At the GGA-PBEsol level, rhombohedral MgSiCSe (space group R3m) (in the MgGeCSe lattice) shows an average nearest-neighbor distance of 2.038 Å.

At the rev-vdW-DF2 level, trigonal Ge2As2Te5 (space group P-3m1) (uniaxial ε_[11-20] = +3%, ε⊥ = 0) shows an average nearest-neighbor distance of 2.915 Å, a distance from germanium to the closest atom in its first coordination shell of 2.960 Å and a maximum distance from Ge to its first-shell neighbors of 3.018 Å.

According to PBE+D3(BJ), orthorhombic ZnSnO2 (space group Imma) (in the CdSnO2 lattice) has an average nearest-neighbor distance of 2.105 Å and an average distance from the Zn site to its 4 nearest neighbors of 2.052 Å.

According to GGA-PBE, orthorhombic ScNbSi2 (space group Pmc21) (-1.5% biaxial (001) strain at constant perpendicular cell length) has an average nearest-neighbor distance of 2.518 Å, a distance from silicon to the closest atom in its first coordination shell of 2.399 Å and a maximum distance from Si to its first-shell neighbors of 2.829 Å.

According to GGA-PBEsol, orthorhombic Pt5NiGe3Si (space group Amm2) (strained +1.5% in shear between [010] and [100]) has an average nearest-neighbor distance of 2.458 Å, a distance from platinum to the closest atom in its first coordination shell of 2.409 Å and a maximum distance from Pt to its first-shell neighbors of 2.979 Å.

At the r2SCAN+D3(BJ) level, β-mercurous molybdate (uniaxial ε_[001] = +2.4%, ε⊥ = 0) shows an average nearest-neighbor distance of 1.890 Å, a distance from mercury to the closest atom in its first coordination shell of 2.171 Å and a maximum distance from Hg to its first-shell neighbors of 2.206 Å.

At the r²SCAN level, cubic Rb3Bi (space group Fm-3m) (+1.6% uniaxial strain along [110], other dimensions held) shows an average nearest-neighbor distance of 3.897 Å, a distance from rubidium to the closest atom in its first coordination shell of 3.896 Å and a maximum distance from Rb to its first-shell neighbors of 3.944 Å.

According to GGA-PBE, trigonal Te (space group P3221) (remark: doubtful) has an average nearest-neighbor distance of 2.909 Å.

According to GGA-PBE, trigonal GaSc2BBi4 (space group P3m1) (in the GaAl2BBi4 lattice) has an average nearest-neighbor distance of 2.624 Å and an average distance from the Sc site to its 4 nearest neighbors of 2.797 Å.

At the rev-vdW-DF2 level, orthorhombic PbGeO2 (space group Cmc21) (in the SnGeO2 lattice) shows an average nearest-neighbor distance of 2.010 Å and an average distance from the Pb site to its 4 nearest neighbors of 2.426 Å.

According to PBE+D3(BJ), trigonal TiPt2SeTe5 (space group P3m1) (in the HfPt2SeTe5 lattice) has an average nearest-neighbor distance of 2.692 Å and an average distance from the Ti site to its 6 nearest neighbors of 2.740 Å.

At the GGA-PBE level, tetragonal HfVTi2O8 (space group P422) (in the HfZrTi2O8 lattice) shows an average nearest-neighbor distance of 1.948 Å and an average distance from the V site to its 8 nearest neighbors of 2.166 Å.